DFT results

B12PbSn (P4/mmm), at 6 GPa by PW91 (remark: doubtful) → directionally averaged hole effective mass (harmonic mean) 0.405 m_e
Zr2N2O (I4/mmm) by PBE (remark: doubtful) → directionally averaged hole effective mass (harmonic mean) 0.630 m_e
Sc₃YGaN₅ (scandium yttrium gallium nitride) (R3m, No. 160) by r²SCAN → directionally averaged hole effective mass (harmonic mean) 0.583 m_e
SnSiO₄ (C2, No. 5) by PBE+D3(BJ) (remark: doubtful) → directionally averaged hole effective mass (harmonic mean) 5.076 m_e
Ga₃AlAs₄ (gallium aluminum arsenide) (P3m1, No. 156), under 3 GPa by LDA → directionally averaged hole effective mass (harmonic mean) 0.157 m_e
Cu2In2S3Se (C2) by mBJ → directionally averaged hole effective mass (harmonic mean) 0.473 m_e
Ge₂SSe (P2₁/m, No. 11) by LDA → directionally averaged hole effective mass (harmonic mean) 0.418 m_e
Sc₂AlN₃ (scandium aluminum nitride) (Immm, No. 71), at the lattice parameters of Sc₂GaN₃ by PBEsol → directionally averaged hole effective mass (harmonic mean) 0.403 m_e
ScInN₂ (scandium indium nitride) (R-3m, No. 166) by revPBE → directionally averaged hole effective mass (harmonic mean) 0.424 m_e
CsFeMo₂O₈ (cesium iron molybdenum oxide) (P-3m1, No. 164) by PBEsol (remark: doubtful) → directionally averaged hole effective mass (harmonic mean) 3.006 m_e
Al₄PAs₂Sb (Cm, No. 8) by PBE → directionally averaged hole effective mass (harmonic mean) 0.237 m_e
HfSi3C4 (P3m1) by GFN1-xTB (tight binding) (remark: doubtful) → directionally averaged hole effective mass (harmonic mean) 3.569 m_e
CaVAsO6 (Cm), -1% biaxial strain in the (001) plane by PBEsol (remark: doubtful) → directionally averaged hole effective mass (harmonic mean) 5.822 m_e
Ga₃AlP₄ (gallium aluminum phosphide) (Amm2, No. 38), ε_biax = +2% in the (001) plane, all other strains zero by PBE → directionally averaged hole effective mass (harmonic mean) 0.212 m_e, strain energy 8.949 meV per atom, average in-plane stress (tensile positive) 3.291 GPa
ScHf₂TaO₈ (scandium hafnium tantalum oxide) (I-4, No. 82), biaxially strained by +3% in the (001) plane by rSCAN → directionally averaged hole effective mass (harmonic mean) 1.573 m_e
HgZn₅Te₆ (mercury zinc telluride) (Cm, No. 8), biaxially strained by -3% in the (100) plane by LDA → directionally averaged hole effective mass (harmonic mean) 0.159 m_e
Cd₃S₂Se (Cm, No. 8), ε_biax = -2.25% in the (100) plane, all other strains zero by LDA → directionally averaged hole effective mass (harmonic mean) 0.232 m_e, strain energy 11.16 meV per atom, average in-plane stress (tensile positive) -3.265 GPa
InGa₄AlN₆ (indium gallium aluminum nitride) (Cm, No. 8), biaxially strained by +2% in the (010) plane by MS2 → directionally averaged hole effective mass (harmonic mean) 0.427 m_e
SrMgSeTe (R3m, No. 160) by PBE → directionally averaged hole effective mass (harmonic mean) 0.408 m_e, G_VRH 20.86 GPa, VRH Young's modulus 53.81 GPa, elastic stiffness c11 66.44 GPa, elastic stiffness c12 32.23 GPa
NaLiBa₂As₂ (sodium lithium barium arsenide) (P-62m, No. 189) by PBEsol → directionally averaged hole effective mass (harmonic mean) 0.244 m_e
In₂BAl₂N₅ (R3m, No. 160) by PBE → directionally averaged hole effective mass (harmonic mean) 0.509 m_e
ZrTiO₄ (zirconium titanium oxide) (C2/m, No. 12) by PBEsol (remark: doubtful) → directionally averaged hole effective mass (harmonic mean) 2.208 m_e
Zn₂SnGeO₆ (R3, No. 146), under uniaxial strain of +3% in the [0001] direction by PBEsol → directionally averaged hole effective mass (harmonic mean) 2.037 m_e, strain energy 6.188 meV per atom, uniaxial stress σ (positive in tension) 6.559 GPa
GeSi₇ (R3m, No. 160), biaxially strained by +1.6% in the (0001) plane by revTPSS → directionally averaged hole effective mass (harmonic mean) 0.218 m_e
SrPbTi2O6 (P4mm) by PBEsol (remark: doubtful) → directionally averaged hole effective mass (harmonic mean) 1.472 m_e
ScNbO₄ (scandium niobium oxide) (P-4m2, No. 115) by revPBE → directionally averaged hole effective mass (harmonic mean) 1.283 m_e
Bi₄Se₃Te₃ (Pm, No. 6) by PBE+D3 (remark: doubtful) → directionally averaged hole effective mass (harmonic mean) 0.343 m_e
rutile-type VF₂, biaxially strained by +0.5% in the (001) plane by PBE → directionally averaged hole effective mass (harmonic mean) 3.345 m_e, maximum site-projected spin moment 2.699 Bohr magnetons, strain energy 0.089 meV per atom, average in-plane stress (tensile positive) 0.675 GPa
Sb₂O₅ (P2₁/c, No. 14), biaxially strained by +0.8% in the (100) plane by PBEsol (remark: doubtful: this method may have relaxed the cell to another structure than the given one) → directionally averaged hole effective mass (harmonic mean) 0.843 m_e
GaAl3O6 (R3) by PBE → directionally averaged hole effective mass (harmonic mean) 1.807 m_e
Ge3Si7 (Cm) by LDA → directionally averaged hole effective mass (harmonic mean) 0.167 m_e
Li₆TaNbO₁₆ (lithium tantalum niobium oxide) (C2, No. 5) by LDA → directionally averaged hole effective mass (harmonic mean) 8.751 m_e